Computed values

- TiMoMgC [P63mc]: HSE06 lowest zone-center optical phonon frequency (negative if imaginary) 60.59 cm-1
- tetragonal PtAu$_4$Ag$_4$ [I4/mmm]: EAM (force field) lowest zone-center optical phonon frequency (negative if imaginary) 72.08 cm-1
- tetragonal NbGeO$_4$ [I$\bar{4}$]: MACE-MPA-0 (machine-learned potential) lowest zone-center optical phonon frequency (negative if imaginary) 80.75 cm-1
- orthorhombic MgNb$_3$Ir$_2$NiIn$_2$ [Amm2]: PBEsol lowest zone-center optical phonon frequency (negative if imaginary) 80.44 cm-1